formula, space group, system, method, remark, result
Ga3NAs2, Imm2, "(100) surface, 3.8 Å film", DFT-r2SCAN, -, IP 5.70 eV
CuScSe2, I-42d, "(110) surface, 4.0 Å film", PET-OMat-S (machine-learned potential), -, E_surf 0.22 J/m²
rhombohedral AlGaO3, "R-3, No. 148", "(10-11) surface plane, slab thickness = 12.1 Å", DFT-PBEsol, -, E_surf 1.94 J/m²
triclinic ordered In0.5Ga0.5P0.5As0.5, "P1, No. 1", -, DFT-HSE06, -, calculated largest Eg near the Fermi energy 1.017 eV; calculated HOMO-LUMO gap 1.017 eV
HgTe (mercury telluride), -, "(110)-oriented film, roughly 7 Å in thickness, outermost Te sites occupied by S", HSE06@PBE, -, calculated band gap Eg 0.75 eV
cubic PdAsSe, "P2_13, No. 198", "(110) surface plane, slab thickness = 12.9 Å", WC, -, calculated band gap Eg 0.00 eV
FeSi-type chromium monosilicide, -, "(001) surface plane, slab thickness = 6.8 Å", DFT-r2SCAN, doubtful, DOS within ~0.2 eV of EF 0.802 states/eV per atom
orthorhombic Al4NiCo2Ir, "Pmmm, No. 47", -, MACE-MPA-0 (machine-learned potential), -, bulk modulus K 199 GPa